First-principles data

crystal, space group, case, theory, remark, result
polar orthorhombic (Pca21) ZrO2 with Cd on 9.38% of the cation sites and compensating vacancies on 4.69% of the O sites, -, "stress-free, one quasi-random Zr29Cd3O61 cell", r²SCAN+rVV10, not checked against measurements; the polar phase is strongly distorted, a lattice parameter 5.238 Å; cell length b 5.087 Å; cell parameter c 5.138 Å
a-In–Ga–Zn–O with cation ratio In:Ga:Zn = 2:1:2, -, "O atom (bonded to 2 In and 1 Ga; 3.25 Å from the defect) at an O vacancy holding one H (charge +1; as H on metal; the missing O was bonded to 2 In, 1 Ga and 1 Zn; nearest metals Zn at 1.9 Å, In at 2.2 Å, Ga at 2.4 Å, In at 2.6 Å and Zn at 3.1 Å)", LAK on r²SCAN geometries, such values missed their lab check; a learned potential made the glass, electric quadrupole coupling constant C_Q of the O-17 nucleus 4.90 MHz
4H-silicon carbide, -, "Te substitutional on C, 4H polytype, quasicubic carbon site, +2 charge state, without phonon-electron scattering, orientational average", HSE06 (partly with r²SCAN force constants) + T-matrix and Boltzmann transport, "the same calculation in r2SCAN missed its lab check on dopants that give free carriers; the defect's scattering is probably a little low; from a small supercell, whose images affect the defect strongly", "threshold defect concentration (10% decrease in lattice thermal conductivity κ_lat, 300 K) 1e+18 cm⁻³; threshold defect concentration (50% decrease in lattice thermal conductivity κ_lat, 300 K) 3e+19 cm⁻³"
Ag (silver), #225, "Ag-site Au at the (111) ISF, bulk site taken as the zero of energy", RPBE on rescaled r²SCAN geometries (VASP), not checked against measurements, E_site at d = 1.2 Å from the fault center (hexagonal layer) 0.003 eV; E_site at d = 3.6 Å from the fault center (cubic layer) 0.001 eV; E_site at d = 5.9 Å from the fault center (cubic layer) 0.000 eV
In2O3 in the amorphous phase, -, "In atom (bonded to 5 O and 1 H; to 6 O without the defect; 2.34 Å from the defect) at an O vacancy holding two H (charge +2; as one H on metal and a hydroxyl; the missing O was bonded to 4 In; nearest metals In at 1.9 Å, In at 2.2 Å, In at 2.3 Å, In at 2.5 Å and In at 3.7 Å)", LAK on r²SCAN geometries, "such values missed their lab check, which had only other elements; a learned potential made the glass", ¹¹⁵In nuclear quadrupole coupling constant (C_Q) 279 MHz
InGaZnO4 in the amorphous phase, -, "O atom (bonded to 2 Ga and 1 Zn; to 2 Ga and 2 Zn without the defect; 2.68 Å from the defect) at an O vacancy (charge +2; the missing O was bonded to 1 In and 2 Ga; nearest metals Ga at 1.9 Å, Ga at 2.2 Å, In at 2.3 Å, Zn at 2.8 Å and Zn at 2.9 Å)", r²SCAN, "not checked against measurements; a learned potential made the glass; without the cell's charged background, about 0.2 eV higher per unit of positive charge; with the core hole its sign may differ", "initial-state O 1s core-level binding energy shift relative to the O average in the defect-free film -0.28 eV; O 1s binding energy shift in the initial-state approximation, relative to the same atom without the defect -0.18 eV"
vacuum-separated ZrO2 (-101) slab containing 8 cation layers and constructed from the monoclinic structure (space group P21/c), -, 3 substitutional (NH)_O per 35 Å² of each surface, r²SCAN+rVV10, not checked against measurements, mean bond length of N bound to 4 cations (inside the film) 2.14 Å; mean Bader charge of N bound to 4 cations (inside the film) -1.68 e
gas-phase reaction BiH2(SiH3) → BiH2 + SiH3, -, -, PBE0-D3(BJ), not checked against measurements, "DH_298 (bond dissociation enthalpy) 216.9 kJ mol⁻¹; reaction entropy ΔS_r (298 K, 1 bar) 144 J/(mol K)"
CpH adsorbed on Si-terminated NiSi2(111), -, -, rev-vdW-DF2, -, change in zero-point energy upon adsorption 0.06 eV; Bader net charge Q_ads -0.98 e; adsorption-induced work function shift Δφ for a surface area of 1.15 nm² per adsorbate -0.46 eV; highest unscaled harmonic adsorbate frequency ω_max 3100 cm⁻¹
molecule of O2 occupying an interstice in an amorphous oxide of In and Zn in the atomic ratio 5:1, -, "site beside a cavity, triplet O2 when q = 0, metal-bonded through only one O, O–In bond length 2.46 Å", r²SCAN, "a learned potential made the glass; not checked against measurements, and a related check on crystals missed; one site in one model; in a larger cell the conduction band may take its electrons", transition level ε(0/2-) measured down from the CBM 0.08 eV; transition level ε(-/2-) measured down from the CBM -0.13 eV
Au-Tl compound AuTl2, #140, r2SCAN lattice parameters and atomic positions, HSE06, -, average carrier speed at the Fermi level 10.8 ×10⁵ m/s
"layered hexagonal phase of GaN containing calcium at 12.5% and titanium at 12.5% of the cation sites, constrained to stay flat", -, "no applied stress, one SQS realization with cell contents Ga36Ca6Ti6N48", r²SCAN, not checked against measurements, a lattice parameter 3.417 Å; cell parameter c 4.654 Å
amorphous In-Zn oxide (In:Zn = 1:1), -, "In atom (bonded to 6 O; 3.77 Å from the defect) at interstitial H (charge -1; as H on metal; nearest metals Zn at 1.7 Å, In at 1.8 Å, In at 3.1 Å, Zn at 3.1 Å and In at 3.3 Å)", LAK on r²SCAN geometries, "such values missed their lab check, which had only other elements; a learned potential made the glass; usually not the lowest form at this charge; includes a lasting rearrangement of the glass", ¹¹⁵In nuclear quadrupole coupling constant (C_Q) 132 MHz
the gas-phase ion-pair formation e⁻ + Mo(cod)(CO) → Mo(CO)⁻ + cod⁺ + e⁻, -, "cod: 1,5-cyclooctadiene", PBE0-D3(BJ)//ωB97X-D3(BJ), not checked against measurements; the double hybrid and the other functionals disagree; a ground state's spin is unsure, thermochemical reaction threshold ΔE(0 K) 10.39 eV
gaseous MoF4Cl2⁺, -, "doublet, cation of: dichlorotetrafluoromolybdenum", ωB97X-D3(BJ), -, smallest F–Mo–F valence angle 88 degrees; largest F–Mo–F bond angle 159 degrees
Si3Ge in the P-4m2 structure with 1.56% substitution of Ge by Al (1.9×10²⁰ cm⁻³), -, "ordered alloy, neutral dopants in a periodic supercell, undoped r2SCAN lattice parameters, without SOC", LAK on r²SCAN geometries, the same calculation in HSE06 missed its lab check, computed doping-induced band gap change between the host-like band edges -0.028 eV
appearance of Cl⁺ from gaseous MoF3Cl3 under electron impact (co-products: MoF3Cl2 + 2 e⁻), -, -, r²SCAN-D4//ωB97X-D3(BJ), not checked against measurements, thermochemical reaction threshold ΔE(0 K) 15.11 eV
isolated neutral Sn–Hf atom pair, -, "lowest electronic state found, relative to the separated-atom limit", scalar-relativistic PBE0, "not checked against measurements; lacks spin-orbit coupling, which matters here", interatomic potential at 1.8 Å 8.745 eV; interatomic potential at 2 Å 2.347 eV; interatomic potential at 2.2 Å -0.597 eV; interatomic potential at 2.4 Å -1.720 eV
pristine Ta(110), -, "ordered monolayer of the phosphonic acid C4H11O3P (R-PO(OH)2 → RPO3H* + ½ H2, R = butyl)", r²SCAN+rVV10 on rev-vdW-DF2 geometries, "not checked against measurements; a small difference, which magnifies errors; at one density or more, a proton has passed between the heads, so the equation gives their average form", "ΔE per added molecule (4.35 → 5.21 molecules/nm², ΔE < 0 favorable) -2.3 eV"
gaseous BCl2(NCO), -, name: dichloro(isocyanato)borane, ωB97X-D3(BJ), -, B Hirshfeld charge 0.22 e; partial charge per Cl atom (Hirshfeld) -0.06 e; Hirshfeld charge on the isocyanato ligand -0.11 e
bare W(110) surface, -, "reaction HfCl4 → HfCl3* + Cl* at a full inhibitor layer of butyl(dimethylamino)dimethylsilane (bound by SiMe2(nBu)(NMe2) → SiC8H20N* + ½ H2; 2.0 per nm²), lateral cell area: 1.48 nm²", rev-vdW-DF2//r²SCAN+rVV10, "not checked against measurements; from a constrained structure, not a true saddle; the inhibitors move aside, over an unknown barrier; the top may be a constrained point on the way into the layer", "saddle-point energy relative to the isolated reactants -0.51 eV; shift of the transition-state energy by the inhibitor, inhibited less uninhibited surface, each at its best site 2.11 eV"
one Ti atom on substrate-free monolayer 1H-MoSe2 with one vacant Mo site, -, where the adatom comes to rest, r²SCAN+rVV10, -, atoms-in-molecules (AIM) charge on Ti 1.58 e; Hirshfeld spin moment of Ti 0.27 μB; net magnetic moment (spin) 2 μB; r_min(Ti–Se) 2.53 Å; r_min(Ti–Mo) 3.29 Å
gaseous SbCl3(NH3), -, name: amminetrichloroantimony, ωB97X-D3(BJ), -, zero point energy (ZPE) 1.124 eV; lowest harmonic frequency 73 cm⁻¹; highest harmonic vibrational frequency 3631 cm⁻¹
theta-tantalum nitride, -, Pt substitutional on Ta, PBEsol, a doubtful electronic state; not checked against measurements, "hydrostatic strain-induced shift in formation energy at ΔV/V = -1.5% 63 meV; hydrostatic strain-induced shift in formation energy at ΔV/V = +1.5% -66 meV; formation energy relative to the unstrained crystal at -2% biaxial strain in the (001) plane 193 meV; formation energy relative to the unstrained crystal at +2% biaxial strain in the (001) plane -268 meV; strain-induced shift in formation energy, uniaxial stress along [100], ε = -1% 42 meV; strain-induced shift in formation energy, uniaxial stress along [100], ε = +1% -39 meV"